formula  symmetry  case  theory  remark  result
bare a-InGaZnO$_{4}$ surface  -  surface Zn atom (bonded to 4 O; 1.8 Å below the adsorbate-free surface's top heavy atom) beside reacted AlMe2Cl (split into CH3AlCl (on O) and CH3 (on O)), adsorbed at an areal density of 0.86/nm²  HSE06 ΔSCF on r²SCAN+rVV10 geometries  its lab check passed, but had no case like this; one small patch, and a learned potential made the glass; its calibration, in a metal, may not carry over; other products may be lower  core-level Zn 2p3/2 binding energy (from the vacuum level of the adsorbate-free surface, calibrated to one measured line) 1027.43 eV
monoclinic HfO2  P21/c  Te on O's site, on the O site with 3 Hf neighbours at a mean 2.08 Å, net spin 1 μB at charge +3 and 0 μB at charge +2, in a metastable form at charge +3  DFT-HSE06  it has rearranged away from the named sites; one charge is never the lowest (negative U); such values missed their lab check  emission width at 0 K (electron capture at charge +3) 0.52 eV
reaction Ru(EtCp)2* → Ru(cyclo[C(CHCH3)CHCHCHCH])(EtCp)* + H* on Al-terminated RuAl(100)  -  -  harmonic transition-state theory on r²SCAN+rVV10//rev-vdW-DF2  the same calculation in rev-vdW-DF2 missed its lab check on barriers; a bond is so stretched that an adsorbate may be little more than its pieces  log10 of the backward rate constant in s⁻¹ (300 °C, per site at unit coverages) -3.6
amorphous In-Ga-Zn oxide (In:Ga:Zn = 1:1:2)  -  O atom (bonded to 1 In and 3 Zn; 3.86 Å from the defect) at interstitial H (charge +1; as a hydroxyl; nearest metals Zn at 2.2 Å, Zn at 2.5 Å, In at 2.6 Å, In at 2.8 Å and In at 2.8 Å)  DFT-r2SCAN  such values missed their lab check; a learned potential made the glass  quadrupole coupling C_Q of ¹⁷O -2.65 MHz; field-gradient asymmetry η 0.52
ordered Hf$_{0.5}$Zr$_{0.5}$O$_{2}$  Cmmm  interstitial Ti atom  DFT-HSE06  a lower state may be missing; a charge may not be stable; the carriers may be the host's own; this method missed its lab check  lowest stable charge -2 e
β-Ga$_{2}$O$_{3}$  C2/m  complex formed by an interstitial H atom and a Ga vacancy defect, charge -1, at a 4-fold site of Ga, Cs symmetry, local vibrational mode: the highest of 2, mainly a stretch of O-H  PBEsol at r²SCAN's lattice  -  harmonic wavenumber 3390 cm-1
aqueous oxidation of the Si-Si bond of Si(SiH3)(PH2)(OH)-SiH3 (a cluster model of silicon with phosphorus) by H2O2  -  with 3 more explicit water molecules and 1 mol dm⁻³ etchant, oxidation in more than one step, not the most favourable route found  r²SCAN-D4/SMD//B3LYP-D4  this method missed its lab check  Gibbs energy barrier at 25 °C (largest rise from the reactants or any minimum reached first) 66.9 kJ/mol
reaction Sb(SiH$_{3}$)$_{2}$(g) + e⁻ → Sb(SiH$_{3}$)⁺(g) + SiH$_{3}$(g) + 2e⁻  -  -  B2GP-PLYP-D3(BJ)//ωB97X-D3(BJ)  not checked against measurements  thermochemical threshold energy at 0 K 10.56 eV
amorphous In-Ga-Zn-O (In:Ga:Zn = 1:1:4)  -  Ga atom (bonded to 4 O; 3.91 Å from the defect) at an O vacancy (charge +2; the missing O was bonded to 1 In, 1 Ga and 2 Zn; nearest metals Ga at 2.0 Å, Zn at 2.1 Å, Zn at 2.6 Å, In at 2.7 Å and Zn at 3.2 Å)  HSE06 on r²SCAN geometries  such values missed their lab check; a learned potential made the glass; includes a lasting rearrangement of the glass  quadrupole coupling C_Q of ⁷¹Ga 15.2 MHz
gas-phase reaction MoO2Br2 + Si(NH2)4 → MoO2(NHSi(NH2)3)Br + HBr  -  second reactant: a molecular model of an amino group; surface modeled: silicon nitride  transition-state theory with Eckart tunneling on ωB97M-V//ωB97X-D3(BJ)  not checked against measurements; the pair has a much lower bound form, so the molecule may stay on the site instead; another of the model's groups binds in the highest saddle, which may lie too low  log10 of the rate constant in cm³ molecule⁻¹ s⁻¹ (100 °C, high-pressure limit) -15.1; log10 of the rate constant in cm³ molecule⁻¹ s⁻¹ (200 °C, high-pressure limit) -15.3; log10 of the rate constant in cm³ molecule⁻¹ s⁻¹ (300 °C, high-pressure limit) -15.4; log10 of the rate constant in cm³ molecule⁻¹ s⁻¹ (400 °C, high-pressure limit) -15.4
gas-phase ion-pair formation e⁻ + ZrCpH2 → ZrH2⁺ + Cp⁻ + e⁻  -  -  CCSD(T)//ωB97X-D3(BJ)  not checked against measurements  thermochemical threshold energy at 0 K 10.02 eV
zinc blende BN  -  interstitial F atom, q = +1  HSE06 (partly with r²SCAN force constants) + T-matrix  not checked against measurements; the defect's scattering is probably a little low; a weak resonance can come from the cell's size; from a small supercell, whose images affect the defect strongly  resonant phonon-scattering frequency 4.1 THz
amorphous Si$_{3}$N$_{4}$ with 4.3 NH$_{2}$ and 4.3 NH per 100 Å² of surface  -  reaction N-H* + Ru(cymene)(chd) → N-Ru(chd)(cymene·H)* (Ru(cymene)(chd) = (1,3-cyclohexadiene)(p-cymene)ruthenium), 10 Pa gas pressure, 1.16 nm² cell  transition-state theory on rev-vdW-DF2//r²SCAN+rVV10  this method missed its lab check on sticking probabilities; a lower path may exist; crowded by its periodic images; its edge-sharing tetrahedra may be unusually reactive; one patch of a glass that a learned potential made; the product can fall back, so it assumes a further step that takes 1 s; the saddle may be that of another motion; the slab has a lower form; with estimated vibrations  log10 of the net rate per site in s⁻¹, ignoring competing reactions (150 °C) -21.3; log10 of the net rate per site in s⁻¹, ignoring competing reactions (250 °C) -20.1; log10 of the net rate per site in s⁻¹, ignoring competing reactions (350 °C) -19.3; log10 of the net rate per site in s⁻¹, ignoring competing reactions (450 °C) -18.6
B atom in an interstitial site at the Σ5 (310) symmetric tilt grain boundary with tilt axis [001] in L12 Al$_{3}$Sc  -  1 solute atom per 1.06 nm²  DFT-r2SCAN  not checked against measurements  Rice-Wang change in the work of separation per solute atom (negative if embrittling) (solute at its most stable site on either fracture surface) -0.10 eV; change in the work of separation per area (solute at its most stable site on either fracture surface) -0.02 J/m²; free-surface segregation energy from an interstitial site in bulk Al3Sc (negative if bound) (solute at its most stable site on either fracture surface) -1.15 eV
a-SiO$_{2}$ slab with 4.1 surface OH per nm²  -  reaction O-H* + MoO2Br2 → O-MoO2Br* + HBr at a full inhibitor layer of acetic acid (bound by AcOH + OH* → C2H3O2* + H2O; 3.4 per nm²), 10 Pa gas pressure, 1.45 nm² cell  transition-state theory on optB88-vdW//r²SCAN+rVV10  not checked against measurements; one patch of a glass that a learned potential made; the slab has a lower form; with estimated vibrations  Arrhenius activation energy of the reaction from the adsorbed state (400 °C) 1.53 eV; log10 of the rate constant of the reaction from the adsorbed state in s⁻¹ (400 °C) 1.8; log10 of the reverse rate constant in s⁻¹ (400 °C) 4.4; Arrhenius activation energy of desorption of the gaseous product (400 °C) 0.29 eV; log10 of the rate constant of desorption of the gaseous product in s⁻¹ (400 °C) 12.6; log10 of the reaction probability per collision (400 °C) -9.5
rutile-type TiO$_{2}$ with 2 substitutional Sc on the Ti sublattice and 1 vacancy on the O sublattice per 8-formula-unit cell  -  lowest arrangement found, (110) film clamped to the lattice of RuO2, space group Imm2, the ideal rutile cell's axes a ≤ b  DFT (LDA)  the same calculation in r2SCAN+rVV10 missed its lab check; for one orientation of the dopants; r2SCAN+rVV10 missed a lab check of how strain shifts anatase's soft mode; undoped rutile TiO2 comes out much too soft  soft-mode frequency along a 268 cm-1; soft-mode frequency along b 268 cm-1; soft-mode frequency along c 94 cm-1; soft-mode share of the ionic permittivity along a 0.16; soft-mode share of the ionic permittivity along b 0.16; soft-mode share of the ionic permittivity along c 0.15
perovskite SrTiO$_{3}$ with 1 Sr replaced by La and 1 Ti by Al in a supercell of 4 formula units  -  (001) epilayer commensurately strained on SrMoO$_{3}$, most stable atomic arrangement identified, sp. gr. P1  r²SCAN+rVV10  not checked against measurements; for one orientation of the dopants  mean bond length of Sr 2.745 Å; shortest bond of Sr 2.595 Å; effective coordination number of Sr 11.3; largest displacement of Sr from its ideal site 0.08 Å; mean bond length of La 2.677 Å; shortest bond of La 2.541 Å
gaseous Mg(O2CH)2⁺  -  doublet, rearranged, cation of: bis(formato)magnesium  ωB97X-D3(BJ)  -  Hirshfeld charge on the Mg atom 0.92 e; Hirshfeld spin population on the Mg atom 0.00
diamond cubic Si  Fd-3m  complex formed by an interstitial H atom and a substitutional S dopant, spin-polarized, total moment 0 μB at charge state +1 and 1 μB at charge state 0  DD-r²SCAN + one-dimensional multiphonon theory with HSE06 coupling  depends on the cell's size; from an extrapolated curve; near or past the s-wave limit, so it only shows fast capture; such values missed their lab check badly, and real capture can be far faster  direct multiphonon capture cross-section at 300 K (electron capture at charge +1) 1.2e-13 cm²
Lu-doped wurtzite AlN with Lu on 16.7% of cation sites  -  single-domain (0001) epitaxial film, +3% biaxial strain, alloy modeled by one Al$_{40}$Lu$_{8}$N$_{48}$ SQS  DFT-r2SCAN  not checked against measurements  elastic constant C11 295 GPa; elastic constant C12 108 GPa; elastic constant C13 112 GPa; elastic constant C33 229 GPa; elastic constant C44 118 GPa
the gas-phase dissociative electron attachment e⁻ + SiH(NMe2) → SiH⁻ + NMe2  -  -  PBE0-D3(BJ)//ωB97X-D3(BJ)  not checked against measurements  thermochemical threshold energy at 0 K 2.59 eV
wurtzite ZnO  P6$_{3}$mc  P incorporated on the Zn sublattice, q = +3, defect density 1×10²⁰ cm⁻³, without phonon-carrier scattering, orientational average  HSE06 (partly with r²SCAN force constants) + T-matrix and Boltzmann transport  the same calculation in r2SCAN missed its lab check on dopants that give free carriers  lattice thermal conductivity at 300 K (with only the defect's mass change) 50.7 W/(m K)
TiI4 adsorbed on Si/Ti-terminated Ti5Si3(0001)  -  -  RPBE//rev-vdW-DF2  the same calculation in rev-vdW-DF2 missed its lab check on binding energies; its magnetic state may differ from rev-vdW-DF2's; the program warned about an electronic state; some starts fell apart, so it may be short-lived  harmonic free energy of adsorption at 10 Pa (200 °C) -0.25 eV; harmonic free energy of adsorption at 10 Pa (300 °C) 0.02 eV; harmonic free energy of adsorption at 10 Pa (400 °C) 0.30 eV
amorphous oxide of In and Ga in the atomic ratio 2:1  -  O atom (bonded to 2 In and 2 Ga; 2.93 Å from the defect) at an O vacancy (charge +2; the missing O was bonded to 2 In and 2 Ga; nearest metals Ga at 2.2 Å, In at 2.6 Å, In at 2.7 Å, Ga at 2.7 Å and Ga at 3.4 Å)  DFT-r2SCAN  not checked against measurements; a learned potential made the glass; without the cell's charged background, about 0.2 eV higher per unit of positive charge; with the core hole its sign may differ  initial-state O 1s binding-energy shift (relative to its element's mean in the defect-free film) 0.72 eV; initial-state O 1s binding-energy shift (relative to the same atom without the defect) 0.39 eV